First-principles data

amorphous Y0.9Ba0.1O0.88N0.38 on 4H-SiC by r2SCAN with hybrid band edges (remark: a learned potential made the glass) => VBO (barrier for holes) 0.25 eV
WC-type MoP(10-11)/orthorhombic Zn₂SnO₄(100) [spinel (110)] interface by r2SCAN+rVV10 => shortest nearest-neighbor distance across the interface 2.03 Å, interfacial dipole -0.54 eV
crystalline Ru/a-HfO₂ by r2SCAN with HSE06 band edges (remark: a learned potential made the glass; doubtful) => p-type barrier height 3.415 eV
hexagonal LaZn₅(0001)/hexagonal Ti₂AlC(0001) interface by r2SCAN+rVV10 => interfacial work of separation 4.23 J/m^2, shortest nearest-neighbor distance across the interface 2.70 Å, contact potential -0.01 eV
Cu(001) on C(110) (diamond structure) by r2SCAN+rVV10 => equilibrium interface separation d_eq 1.71 Å
P4/nmm CuMnAs(001) on P-1 Nb2Se9(001) by r2SCAN+rVV10 with HSE06 band edges (remark: this method failed a lab check: a barrier's change between two metals on one substrate) => n-type barrier height 0.61 eV, p-type barrier height 0.87 eV
GaAs/In0.625Al0.375As0.25P0.75 on GaAs(001) by HSE06 + spin-orbit coupling => conduction band lineup (In₀.₆₂₅Al₀.₃₇₅As₀.₂₅P₀.₇₅ measured from GaAs) 0.248 eV, valence band lineup (GaAs measured from In₀.₆₂₅Al₀.₃₇₅As₀.₂₅P₀.₇₅) 0.419 eV, computed bandgap of GaAs 1.304 eV, computed bandgap of In₀.₆₂₅Al₀.₃₇₅As₀.₂₅P₀.₇₅ 1.971 eV
Cmc21 Bi2GeO5(100) on I-42m Cu2HgGeS4(001) by r2SCAN+rVV10 => interfacial work of separation 0.59 J/m^2, shortest nearest-neighbor distance across the interface 2.14 Å, interfacial dipole -0.23 eV
orthorhombic V₃B₄(001)/spinel ZnCr₂O₄(100) by r2SCAN+rVV10 with HSE06 band edges (remark: this method failed a lab check: a barrier's change between two metals on one substrate) => n-type barrier height 2.82 eV, p-type barrier height 1.44 eV
Cmcm CrB(010) on R-3m KErS2(10-14) by r2SCAN+rVV10 => shortest nearest-neighbor distance across the interface 2.38 Å, interfacial dipole 1.10 eV
Ag(001) on Ca-ended CaZrO3(010) (orthorhombic perovskite structure) by r2SCAN+rVV10 => equilibrium interface separation d_eq 2.47 Å
tetragonal CuGaSe₂(110)/tetragonal MgSiAs₂(110) interface by r2SCAN+rVV10 => interfacial work of separation 0.72 J/m^2, distance between the closest film and substrate atoms 2.24 Å, interfacial dipole 0.20 eV